At the r²SCAN level, the (111) surface of MnGaO3 in Ibca shows an ionization potential of 5.80 eV.

According to r²SCAN, the (001) facet of Cu2 K1 P1 S4 in Pbcm, #57 has an ionization potential of 2.80 eV.

According to r²SCAN, the (0001) surface of HfS2 in P-3m1 has an ionization potential of 6.71 eV.

According to r²SCAN+rVV10, the (100) surface of Si2OTeF4 in Cmcm has an ionization potential of 6.68 eV.

According to r²SCAN, the (11-20) facet of 4H-GaSb in P6$_3$mc, #186 has an ionization potential of 4.87 eV. Measurements on GaSb (F-43m) find an ionisation energy of 4.76 eV.

At the r²SCAN level, the (101) surface of SrV2O5 in Pmmn shows an ionization potential of 3.94 eV.

According to r²SCAN, the (11-20) surface of wurtzite BeSe in P63mc has an ionization potential of 6.25 eV.

According to r²SCAN, the (001) facet of Ag1 F4 Y1 in Pnma, #62 has an ionization potential of 6.06 eV.

According to r²SCAN, the (100) facet of Be1 Cs1 Nb1 Se4 in I-4, #82 has an ionization potential of 5.78 eV.

According to r²SCAN, the (10-14) surface of NaScSe2 in R-3m has an ionization potential of 5.25 eV.

At the r²SCAN+rVV10 level, the (0001) facet of Ca3 In2 S4 in P-3m1, #164 shows an ionization potential of 5.70 eV.

According to r²SCAN, the (100) facet of B3 Li3 O9 Pr2 in P2$_1$/c, #14 (remark: 4f levels left out) has an ionization potential of 5.11 eV.

At the r²SCAN+rVV10 level, the (130) surface of Ca2Sc2O5 in Cmcm shows an ionization potential of 4.31 eV.

At the r²SCAN level, the (010) facet of Al1 La2 N3 in C2/c, #15 shows an ionization potential of 2.35 eV.

At the r²SCAN level, the (010) facet of As2 K3 La1 in Ibam, #72 shows an ionization potential of 2.17 eV.

At the r²SCAN+rVV10 level, the (0001) facet of Ba3 In2 Te4 in P-3m1, #164 shows an ionization potential of 4.87 eV.

At the r²SCAN level, the (101) facet of B2 Be2 N5 P1 in C2, #5 shows an ionization potential of 5.70 eV.

According to r²SCAN+rVV10, the (11-20) facet of As5 Ga2 In3 in R3m, #160 has an ionization potential of 5.14 eV.

At the r²SCAN level, the (010) facet of α-MoO$_3$ in Pnma, #62 shows an ionization potential of 8.89 eV. Experiment gives MoO3 (Pnma) an ionisation energy of 9.5 eV.

At the r²SCAN+rVV10 level, the (001) facet of Bi2 Cs4 O5 in P-1, #2 shows an ionization potential of 2.89 eV.

According to r²SCAN+rVV10, the (10-10) facet of Cd3 Te4 Zn1 in P6$_3$mc, #186 has an ionization potential of 5.50 eV.

At the r²SCAN level, the (0001) facet of K1 Nb1 O2 in P6$_3$/mmc, #194 shows an ionization potential of 2.70 eV.

According to r²SCAN, the (100) facet of Ca1 F6 Te1 in Fm-3m, #225 has an ionization potential of 7.45 eV.

According to r²SCAN+rVV10, the (0001) surface of BSF in P-3m1 has an ionization potential of 8.67 eV.